Calculated properties

Crystal & System & Method & Remark & Result \\
\hline
hydroxylated α-cristobalite SiO$_2$(101) (single silanols, 4.9 OH/nm²) & band of the Si-O stretch of OH bonded to Si (mixed with the bend of OH bonded to Si; motion of the slab's own bonds; 4 modes per cell) at the reacting site before the step O-H* + HfCp(NMe2)3 → O-Hf(C5H5)(NMe2)2* + HNMe2, in-plane cell area of 1.6 nm² & r2SCAN+rVV10 & - & mean length of the bonds involved in the stretch 1.630 Å; Cartesian interatomic force constant along the bond 26.2 eV/Å²; fraction of the band's vibrational character from the assigned motion 59 % \\
clean Si(001)-2×1 & band of the Sn-H stretch of SnH3 bonded to Si (the lower in wavenumber of 2 such; one mode per cell) at the reacting site after the step SnH4(g) → SnH3* + H* (at the two atoms of one dimer (bare Si and bare Si)), 2.4 nm² cell & DFT (PBEsol) & the product may have lower forms & mean length of the bonds involved in the stretch 1.724 Å \\